Calculated properties

We ran HISS on a regular Si–O bond near the SiO₂/Al₀.₂₅Ga₀.₇₅N interface on the polar faces (1.6 Å into the amorphous SiO2 from interface 1, the metal face, (0001), of Al0.25Ga0.75N against SiO2, total charge 0, reaction: Si-O + HF → Si-F + H-O) (remark: one path at one site in one model; may include a change elsewhere in the stack; not checked against measurements) and found that its E_IS − E(site⁰) − E(HF, gas) is -0.61 eV, its energy at the top of the minimum-energy path relative to the unreacted neutral site and isolated HF is 1.04 eV and its final-state energy relative to the isolated neutral site and gas-phase HF is -1.94 eV.
We ran RPBE on oxygen vacancy near the SiO₂/Si(001) interface (0.1 Å into the Si from interface 1, total charge 0, reaction: Si-Si + HF → Si-F + H-Si) (remark: one path at one site in one model; not checked against measurements) and found that its E_IS − E(site⁰) − E(HF, gas) is -0.11 eV, its energy at the top of the minimum-energy path relative to the unreacted neutral site and isolated HF is 1.56 eV and its final-state energy relative to the isolated neutral site and gas-phase HF is -0.13 eV.
We ran HISS on an O vacancy near the interface of SiO2 on the polar faces of 4H-SiC (3.5 Å into the amorphous SiO2 from interface 1, the Si face, (0001), of 4H-SiC against SiO2, total charge 0, reaction: Si-Si + HF → Si-F + H-Si) (remark: one path at one site in one model; only one step of a longer route, starting from an intermediate; not checked against measurements) and found that its E_IS − E(site⁰) − E(HF, gas) is 0.37 eV, its energy at the top of the minimum-energy path relative to the unreacted neutral site and isolated HF is 1.23 eV and its final-state energy relative to the isolated neutral site and gas-phase HF is -2.52 eV.
We ran r²SCAN on a regular Si-O bond adjacent to the Al₂O₃/Si(001) interface (0.0 Å into the Si from interface 1, the upper (001) face of Si against Al2O3, total charge 0, reaction: Si-O + HF → Si-F + H-O) (remark: one path at one site in one model; not checked against measurements) and found that its E_IS − E(site⁰) − E(HF, gas) is -0.58 eV, its energy at the top of the minimum-energy path relative to the unreacted neutral site and isolated HF is 1.74 eV and its final-state energy relative to the isolated neutral site and gas-phase HF is 0.77 eV.